Calculated properties

Formula, Case, Theory, Remark, E − ⟨E⟩ over O sites at q = +1 [eV]
H interstitial in amorphous In-Ga-Mg-O (In:Ga:Mg = 1:1:1), "averaged over O sites coordinated by 2 In, 1 Ga and 1 Mg", r2SCAN meta-GGA, a learned potential made the glass; not checked against measurements, 0.19
interstitial H in non-crystalline Sn-Zn oxide of metal ratio Sn:Zn = 1:2, "O-Sn2Zn1 sites, averaged", r2SCAN meta-GGA, a learned potential made the glass; not checked against measurements, -0.05